## a single Ir adatom at a close-packed step of Ir(100)
r²SCAN+rVV10 results
shortest distance to an Ir atom at the bottom of the step: 2.53 Å
Bader charge at the foot of the step: -0.05 e
absolute Hirshfeld spin magnetic moment at the base of the step: 0.00 μ_B